Simulation summary

compound & system & method & remark & result \\
\hline
Cl at the Σ13 (510)[001] symmetric tilt grain boundary in bcc Mo & substituting for Mo, 1.32 solute atoms per nm² & PBEsol + Landauer transport & the same calculation in r2SCAN missed its lab check on pure metals' clean boundaries; may not be converged & impurity-induced excess boundary resistance (resistance × area) 0.166 fΩ m²; AR 0.726 fΩ m²; mean electron reflection probability 48.0 %; conductance per area from the Landauer formula 0.6609 ×10¹⁵ S/m² \\
interstitial-site C at the 70° asymmetric boundary joining (10 $\bar{6}$ $\bar{4}$ 1) and (8 $\bar{6}$ $\bar{2}$ $\bar{9}$) grain surfaces in Ru (hcp) & position 59 in the MLIP stability order of 94 sites (most stable = 1), coverage of 0.99 solute atoms per nm² & LAK + Landauer transport & the same calculation in r2SCAN missed its lab check on pure metals' clean boundaries & impurity-induced excess boundary resistance (resistance × area) 0.114 fΩ m²; AR 0.879 fΩ m²; mean probability of electron backscattering into the (10 $\bar{6}$ $\bar{4}$ 1) grain for incidence from that grain 55.5 %; mean probability of electron backscattering into the (8 $\bar{6}$ $\bar{2}$ $\bar{9}$) grain for incidence from that grain 60.8 %; conductance per area from the Landauer formula 0.6614 ×10¹⁵ S/m² \\